DFT results

## the gas-phase ligand exchange Ta((CH3)3CN)(N(CH3)2)3 + BCl3 → Ta((CH3)3CN)(N(CH3)2)2Cl + BCl2N(CH3)2
ωB97X-D3(BJ) results
transition-state entropy at 298 K and 1 bar (relative to the separated reactants, singlet path, step 2 of 2): -206.7 J/(mol K)
zero-point contribution to the transition-state enthalpy (relative to the separated reactants, singlet path, step 2 of 2): 12.6 kJ/mol

## gas-phase protolysis Ti(CH3)2Cp2 + HI → Ti(CH3)2CpI + CpH
ωB97X-D3(BJ) results
transition-state entropy at 298 K and 1 bar (relative to the separated reactants, singlet path, step 1 of 2): -143.5 J/(mol K)
zero-point contribution to the transition-state enthalpy (relative to the separated reactants, singlet path, step 1 of 2): 1.8 kJ/mol

## gas-phase reaction Pt(acac)2 + SiCl4 → Pt(acac)Cl + SiCl3OC(CH3)(CHC(CH3)(O)), acac: acetylacetonate
ωB97X-D3(BJ) results
transition-state entropy at 298 K and 1 bar (relative to the separated reactants, singlet path, step 1 of 2): -175.2 J/(mol K)
zero-point contribution to the transition-state enthalpy (relative to the separated reactants, singlet path, step 1 of 2): 1.1 kJ/mol

## gas-phase ligand-exchange reaction NbI5 + BCl3 → NbClI4 + BCl2I
ωB97X-D3(BJ) results
transition-state entropy at 298 K and 1 bar (relative to the separated reactants, singlet path, step 2 of 2): -168.8 J/(mol K)
zero-point contribution to the transition-state enthalpy (relative to the separated reactants, singlet path, step 2 of 2): -0.2 kJ/mol